Simulation summary

| Crystal | Case | Theory | Remark | Closest Cl–Ir contact distance to the surface [angstrom] | Length of the longest bond from chlorine to surface iridium [angstrom] | Vertical offset Δz from the highest non-H atom of the pre-adsorption surface [angstrom] |
|---|---|---|---|---|---|---|
| bare Ir(111) | Cl atom (bonded to 3 Ir of the surface) of reacted SiMeCl3 (split into CH3Cl2Si (on Ir) and Cl (on Ir)), coverage 0.98 per nm² | r²SCAN+rVV10 | other products may be lower | 2.49 | 2.50 | 1.9 |